DFT results

crystal; symmetry; case; method; remark; result
rhombohedral lithium metaniobate; R3c; (112̄0) face, LiNbO3-type structure, 15.4 Å slab, relaxed in the 1×1 cell, a corrugated cut whose sides interlock by 0.73 Å, with O outermost on both sides; r²SCAN; "a lower structure may be missing; may be a surface state"; ionization potential (IP) of the highest occupied state 8.26 eV
cubic elemental silicon; Fd3̄m; (111) cleavage through a layer of substitutional As on Si sites, As coverage 1.95 atoms nm⁻² or 1 per 4 primitive 1×1 cells, no net cell charge, cleavage through a 2.36 Å interlayer gap, As on the relaxed free surface after separation; r²SCAN; "may depend on the slab's thickness; may be a surface state"; E_vac − E_HOMO for the surface with As 4.96 eV